Calculated properties

- Be3Mn4Si3O12S (#218), 300 K: r2SCAN+U 50% quantile of the κL-weighted phonon frequency distribution 55 cm-1, 90% quantile of the κL-weighted phonon frequency distribution 125 cm-1
- Ca4N2Se (#63): HSE06 ε∞ 5.49, index of refraction 2.34, linear birefringence 0.038, below-bandgap Fresnel reflectance 0.162, electronic dipole polarizability 19.8 Å³ per formula unit
- Ba3SnNb2O9 (P-3m1): r2SCAN (remark: has imaginary modes; without LO-TO splitting) highest-frequency Γ mode without LO–TO splitting 757 cm-1
- rock-salt lead selenide (#225): r2SCAN+rVV10 mean CLTE (100 K) 18.4 10⁻⁶/K, mean CLTE (200 K) 20.0 10⁻⁶/K, mean CLTE (300 K) 20.0 10⁻⁶/K, mean CLTE (400 K) 20.0 10⁻⁶/K, mean CLTE (500 K) 20.0 10⁻⁶/K, mean CLTE (700 K) 21.0 10⁻⁶/K [measured: linear thermal expansion coefficient = 19 10⁻⁶/K (298 K)]